Computed values

Calculations on trigonal Co1 Mo2 Ni1 (space group P3m1) with LDA yield a DOS within ~0.2 eV of E<sub>F</sub> of 1.066 states/eV per atom, a Fermi velocity averaged over the Fermi surface of 2.919 10⁵ m/s, a spin polarization around the Fermi energy of -8.44 % and a largest atomic spin magnetic moment of 0.696 μB. With RPBE, we obtain for tetragonal Ge2 Pb1 Sn1 (space group P-4m2) a single-crystal elastic constant C44 of 27.63 GPa, a Voigt-Reuss-Hill Poisson ratio ν<sub>VRH</sub> of 0.251, a v<sub>L</sub> (polycrystal) of 3.334 km s⁻¹, a transverse sound velocity v<sub>t</sub> of the polycrystalline aggregate of 1.923 km s⁻¹ and a Debye temperature Θ<sub>D</sub> from the average sound velocity of 197.2 K. With MACE-MPA-0 (machine-learned potential), we obtain for trigonal C2 Si1 Zr1 (space group P3m1) a single-crystal elastic constant C44 of 12.98 GPa. Calculations on monoclinic Mo1 Sn1 Te4 (space group P2<sub>1</sub>/m) (pressure: 4 GPa) with r2SCAN+rVV10 yield a cell volume per atom of 26.0 A^3/atom. Calculations on hexagonal B1 Ga1 N1 P1 (space group P-6m2) (under biaxial strain of +0.5% in the (0001) plane) with LDA yield a harmonic average of the effective mass of holes over crystal directions of 0.214 m_e, an elastic strain energy of 1.170 meV per atom and an average in-plane stress (tensile positive) of 2.921 GPa. With PBEsol, we obtain for monoclinic ordered ScIn<sub>0.5</sub>Ga<sub>0.5</sub>YN<sub>3</sub> (space group C2) an average distance from the Y site to its 6 nearest neighbors of 2.354 Å. With PET-OMat-S (machine-learned potential), we obtain for trigonal C1 Pb1 Si1 Sn1 (space group P3m1) an E<sub>form</sub> of 0.64 eV/atom. Calculations on an isolated sheet of ordered Hg<sub>0.5</sub>Zn<sub>0.5</sub>Br<sub>2</sub> with PBE yield an electron affinity (EA) of 4.77 eV.